Simulation summary

tetragonal (P42/nmc) Hf₀.₅Zr₀.₅O₂ co-doped with Y on 3.12% and Sc on 3.12% of the cation sites, with compensating vacancies on 1.56% of the O sites, stress-free, Hf₁₅Zr₁₅YScO₆₃ SQS supercell, one configuration; HSE06 (remark: not checked against measurements); average high-frequency dielectric constant ε_∞ 4.55